## O/Mo(110) system at an applied strain of -2%
r2SCAN (VASP, free layers: 4, k points: 12, layers: 7) results
O adatom adsorption energy (1/4 ML): -4.35 eV
adsorption energy of oxygen on increasing the coverage from 1/4 to 1/2 ML: -4.00 eV
incremental adsorption energy of O from 1/2 to 1 ML coverage: -3.36 eV

## O/Pd(111)
r2SCAN (VASP, four layers) results
O adatom adsorption energy (1/4 ML): -1.59 eV
ΔWF at 1/4 ML coverage: 0.50 eV

## chemisorbed O on 1 ML Re/Os(0001) strained by +2%
r2SCAN (our DFT code, free layers: 2, k points: 12, layers: 4) results
O adatom adsorption energy (1/4 ML): -3.87 eV

## O on Co/Ni/Co(0001) (ε = +2%)
r2SCAN (our DFT code, four layers) results
O adatom adsorption energy (1/4 ML): -3.03 eV
adsorption energy of oxygen on increasing the coverage from 1/4 to 1/2 ML: -1.93 eV

## oxygen on a monolayer of Zr on Hf on Zr(0001) at +2% strain
r2SCAN (VASP, cutoff ev: 650, free layers: 2, k points: 12, layers: 4, spin orbit: False) results
O adatom adsorption energy (1/4 ML): -6.33 eV
surface-normal vibrational wavenumber of O at 1/4 ML: 431 cm⁻¹

## O/Re(0001) system at an applied strain of -3%
BEEF-vdW (VASP, free layers: 2, layers: 4) results
O adatom adsorption energy (1/4 ML): -3.20 eV
adsorption energy of oxygen on increasing the coverage from 1/4 to 1/2 ML: -3.05 eV
incremental adsorption energy of O from 1/2 to 1 ML coverage: -2.66 eV

## oxygen on a monolayer of Ru on Os on Ru(0001) at -2.5% strain
PET-MAD (a learned potential) results
O adatom adsorption energy (1/4 ML): -3.23 eV
adsorption energy of oxygen on increasing the coverage from 1/4 to 1/2 ML: -3.36 eV
incremental adsorption energy of O from 1/2 to 1 ML coverage: -2.11 eV
surface-normal vibrational wavenumber of O at 1/4 ML: 527 cm⁻¹

## oxygen on a monolayer of Rh on Os(0001)
BEEF-vdW (VASP, free layers: 2, k points: 12, layers: 4, spin orbit: False) results
O adatom adsorption energy (1/4 ML): -1.70 eV
adsorption energy of oxygen on increasing the coverage from 1/4 to 1/2 ML: -1.10 eV

## chemisorbed O on 1 ML Ir/Pt(111) strained by -3%
r2SCAN (VASP, free layers: 2, k points: 12, layers: 6) results
O adatom adsorption energy (1/4 ML): -2.15 eV
adsorption energy of oxygen on increasing the coverage from 1/4 to 1/2 ML: -1.59 eV

## chemisorbed O on 1 ML Cu/Ir(111) strained by -2%
the mean of r2SCAN and BEEF-vdW results
O adatom adsorption energy (1/4 ML): -1.86 eV
adsorption energy of oxygen on increasing the coverage from 1/4 to 1/2 ML: -0.68 eV
incremental adsorption energy of O from 1/2 to 1 ML coverage: 0.65 eV
ΔWF at 1/4 ML coverage: 0.87 eV
surface-normal vibrational wavenumber of O at 1/4 ML: 450 cm⁻¹
swap energy of the two topmost layers of the oxygen-covered surface: 0.12 eV per atom

## chemisorbed O on 1 ML Ti/Re(0001) strained by +3%
PET-MAD (a learned potential) results
O adatom adsorption energy (1/4 ML): -6.68 eV
adsorption energy of oxygen on increasing the coverage from 1/4 to 1/2 ML: -6.75 eV
incremental adsorption energy of O from 1/2 to 1 ML coverage: -6.17 eV
surface-normal vibrational wavenumber of O at 1/4 ML: 505 cm⁻¹

## chemisorbed O on 1 ML Tc/Re(0001) strained by -2%
RPA (VASP, free layers: 2, layers: 4) results
O adatom adsorption energy (1/4 ML): -3.48 eV
adsorption energy of oxygen on increasing the coverage from 1/4 to 1/2 ML: -3.25 eV